Calculated properties

Crystal & Space group & Method & r2SCAN superconducting critical temperature from the anisotropic Eliashberg equations [K] \\
\hline
bismuth tantalum sulfide (Bi$_{2}$Ta$_{3}$S$_{6}$) & P6$_{3}$/mcm & anisotropic Eliashberg theory in r²SCAN & 2.1 \\
intermetallic Na$_{2}$Pt$_{3}$Pb$_{5}$ & Cmc2$_{1}$ & anisotropic Eliashberg theory in r²SCAN & 2.0 \\
TiNb2C3 & C2/m & anisotropic Eliashberg theory in r²SCAN & 8.2 \\
zirconium niobium nitride (Zr$_{5}$NbN$_{6}$) & C2/m & anisotropic Eliashberg theory in r²SCAN & 19.0 \\